Calculated properties

With DFT-HSE06, we obtain for HfZrTiNi<sub>4</sub>As<sub>2</sub>P<sub>2</sub> (space group Pm) (remark: doubtful: it includes the strain energy of another functional's geometry) a mixing enthalpy with respect to Pm HfZrTiNi<sub>4</sub>As<sub>4</sub> and Pm HfZrTiNi<sub>4</sub>P<sub>4</sub> of -13.26 meV/atom.
Calculations on HfZrTiNi4As3P (space group Pm) with BEEF-vdW (remark: doubtful: it includes the strain energy of another functional's geometry) yield a mixing enthalpy with respect to Pm HfZrTiNi<sub>4</sub>As<sub>4</sub> and Pm HfZrTiNi<sub>4</sub>P<sub>4</sub> of 5.491 meV/atom.